First-principles data

| Formula | System | Functional | Remark | C_Q (e²qQ/h) of ⁷¹Ga [MHz] |
|---|---|---|---|---|
| amorphous form of InGaZnO4 | Ga atom (bonded to 4 O; 3.84 Å from the defect) at interstitial H (charge -1; as H on metal; nearest metals Zn at 1.7 Å, In at 2.1 Å, Zn at 2.9 Å, Ga at 3.0 Å and In at 3.2 Å) | LAK on r2SCAN geometries | such values missed their lab check; a learned potential made the glass; usually not the lowest form at this charge; includes a lasting rearrangement of the glass | 28.2 |